DFT results

| crystal | space group | case | method | remark | result |
|---|---|---|---|---|---|
| Mo1 Ta2 W3 | P4/mmm | - | LDA (VWN) | - | density of states within about 0.2 eV of the Fermi level 0.423 states/eV per atom |
| Br1 S2 Sb2 Sc1 Se2 | C2/m | +1% [010] uniaxial strain | SevenNet-0+D3(BJ) (machine-learned potential) | without LO-TO splitting | highest zone-center phonon 279 cm-1 |
| Al1 Mg2 Nb1 O6 | R3 | - | DFT-PBEsol | - | volume 10.1 Å³/atom |
| Ag1 Mo4 Pt3 | Cmm2 | - | DFT-r2SCAN | - | formation energy -0.10 eV/atom |
| Cd1 Cl6 K1 Sb1 | P312 | (0001) plane strained biaxially by -3% | DFT-r2SCAN | - | volume 30.6 Å³/atom |
| Sc3InS | Pm-3m | - | DFT-HSE06 | doubtful: it includes the strain energy of another functional's geometry | formation energy -1.01 eV/atom |
| B2 Fe2 In1 | Cmmm | using the Fe2AlB2 cell parameters | DFT-r2SCAN | - | mean distance to the nearest neighbour 1.960 Å; mean distance from the In site to its 2 nearest neighbours 2.298 Å |
| K2SnWO6 | Fm-3m | - | WC | - | electron effective mass 0.34 m_e |
| Al1 In1 Mg1 Te4 | I-4 | uniaxial strain ∥ [100]: +2%, transverse dimensions constant | DFT-r2SCAN | without LO-TO splitting | highest zone-center phonon 313 cm-1 |
| indium arsenate | I41/amd | - | DFT-r2SCAN | doubtful: two programs disagree under PBEsol | mean distance from the As site to its 4 nearest neighbours 1.698 Å |
| SnSi2 | I-4m2 | at 2 GPa | PET-OMAD-S (machine-learned potential) | - | volume 23.7 Å³/atom |
| Si | C2/m | at 0.5 GPa | DFT-r2SCAN | - | longest distance from Si to its first shell of neighbours 2.409 Å; change in volume -0.558 % |